Computed values

rev-vdW-DF2//r2SCAN+rVV10 run on clean Mo(110), reaction [C2H3N3]* + Mo(CO)6 → [C2H3N3]Mo(CO)5* + CO at a full inhibitor layer of 1,2,4-triazole (bound by triazole → C2H3N3*; 2.6 per nm²), cell footprint 1.54 nm² (remark: not checked against measurements) finished: energy change of reaction from isolated reactants to adsorbed products = -1.34 eV, E(separated products) − E(separated reactants) = 0.15 eV
rev-vdW-DF2 run on reaction Al(Me-amd)(CH3)* → Al(CH3)* + Me-amd* on Ru(10-11), Me-amd: N,N'-dimethylacetamidinate (remark: this method puts whole depositions too far uphill) finished: energy change of the surface reaction, each species adsorbed on its own = -0.32 eV
optB88-vdW//rev-vdW-DF2 run on CH₂N* dissociation to HCN* + H* on the Al₃Sc(111) surface exposing both Al and Sc (remark: not checked against measurements) finished: energy change of the surface reaction, each species adsorbed on its own = 0.20 eV
r2SCAN+rVV10 run on amorphous MoO₃ slab with a surface OH density of 4.1 per nm², modeling the native oxide on molybdenum, reaction O-H* + MoCl5 → O-MoCl4* + HCl at a full inhibitor layer of aniline (bound by aniline + OH* → C6H6N* + H2O; 2.7 per nm²), cell footprint 1.46 nm² (remark: not checked against measurements; a structure isn't fully relaxed; one patch of a glass that a learned potential made) finished: energy change of reaction from isolated reactants to adsorbed products = -1.03 eV